## orthorhombic TlAgF4 (space group Cmmm, #65)
HSE06 results
theoretical smallest valence-to-conduction band separation at the same k-point: 1.44 eV
theoretical E_gap with SO coupling: 1.40 eV
theoretical direct band gap with SOC: 1.40 eV

## trigonal PbMgCdCl6 (space group P-31c, #163)
HSE06 results
theoretical smallest valence-to-conduction band separation at the same k-point: 4.91 eV
theoretical E_gap with SO coupling: 4.08 eV
theoretical direct band gap with SOC: 4.09 eV

## orthorhombic SrFeO3 (strontium ferrate(IV)) (space group C2221, #20)
HSE06 results
theoretical smallest valence-to-conduction band separation at the same k-point: 1.04 eV

## triclinic Hf2ON2 (space group P1, #1)
HSE06 results
theoretical smallest valence-to-conduction band separation at the same k-point: 3.25 eV
theoretical E_gap with SO coupling: 3.16 eV
theoretical direct band gap with SOC: 3.25 eV

## monoclinic CaBr2·2H2O (space group C2/m, #12)
HSE06 results
theoretical smallest valence-to-conduction band separation at the same k-point: 5.93 eV
theoretical E_gap with SO coupling: 5.85 eV

## RbMnPuO6 (space group P312)
r2SCAN results
theoretical smallest valence-to-conduction band separation at the same k-point: 1.28 eV
theoretical E_gap with SO coupling: 0.96 eV

## monoclinic FeAsP (space group P21/c, #14)
HSE06 results
theoretical smallest valence-to-conduction band separation at the same k-point: 1.85 eV
theoretical E_gap with SO coupling: 1.38 eV

## trigonal RbKUCl6 (space group P-31c, #163)
r2SCAN+U results
theoretical smallest valence-to-conduction band separation at the same k-point: 1.93 eV
theoretical E_gap with SO coupling: 1.59 eV

## monoclinic Ag(BF4)2 (space group C2/m, #12)
HSE06 results
theoretical smallest valence-to-conduction band separation at the same k-point: 2.76 eV

## GdY2SbO7 (space group Cmcm)
HSE06 results
theoretical smallest valence-to-conduction band separation at the same k-point: 5.15 eV
theoretical E_gap with SO coupling: 4.89 eV
measured: GdY2SbO7 (pyrochlore, Fd-3m): optical gap 2.44 eV

## Tl3Ce3NpS8 (space group R-3m)
HSE06 results
theoretical smallest valence-to-conduction band separation at the same k-point: 2.24 eV

## monoclinic Li5AlSi2O8 (space group C2, #5)
HSE06 results
theoretical smallest valence-to-conduction band separation at the same k-point: 6.63 eV
theoretical E_gap with SO coupling: 6.59 eV

## orthorhombic Rb2Pt3Se4 (space group Fmmm, #69)
HSE06 results
theoretical smallest valence-to-conduction band separation at the same k-point: 2.04 eV
theoretical E_gap with SO coupling: 1.85 eV
theoretical direct band gap with SOC: 2.04 eV

## monoclinic Li2NbO3 (space group C2/m, #12)
HSE06 results
theoretical smallest valence-to-conduction band separation at the same k-point: 2.12 eV
theoretical E_gap with SO coupling: 1.64 eV

## tetragonal ZnNi2O4 (space group I41/amd, #141)
HSE06 results
theoretical smallest valence-to-conduction band separation at the same k-point: 1.98 eV

## cubic Fr2NaAmCl6 (space group Fm-3m, #225)
HSE06 results
theoretical smallest valence-to-conduction band separation at the same k-point: 3.07 eV

## monoclinic Na3LiNiSeO6 (space group C2, #5)
HSE06 results
theoretical smallest valence-to-conduction band separation at the same k-point: 3.49 eV

## HfSe2Cl12 (space group Fdd2)
HSE06 results
theoretical smallest valence-to-conduction band separation at the same k-point: 4.13 eV
theoretical E_gap with SO coupling: 4.02 eV
theoretical direct band gap with SOC: 4.06 eV

## orthorhombic Na2CdGeF8 (space group Cmmm, #65)
HSE06 results
theoretical smallest valence-to-conduction band separation at the same k-point: 7.02 eV
theoretical E_gap with SO coupling: 6.32 eV

## orthorhombic Ho2Cu2O5 (space group Pna21, #33)
HSE06 results
remark: 4f levels left out
theoretical smallest valence-to-conduction band separation at the same k-point: 3.65 eV

## monoclinic KIn2CrCl6 (space group P21/c, #14)
HSE06 results
theoretical smallest valence-to-conduction band separation at the same k-point: 2.43 eV

## Li3AgBr4 (space group Pmn21)
HSE06 results
theoretical smallest valence-to-conduction band separation at the same k-point: 4.69 eV
theoretical E_gap with SO coupling: 4.63 eV

## monoclinic C7H4Cl5FOTi (space group P21/c, #14)
r2SCAN+rVV10 results
theoretical smallest valence-to-conduction band separation at the same k-point: 2.23 eV

## hexagonal RaCoO3 (space group P63/mmc, #194)
HSE06 results
theoretical smallest valence-to-conduction band separation at the same k-point: 2.79 eV
theoretical E_gap with SO coupling: 2.66 eV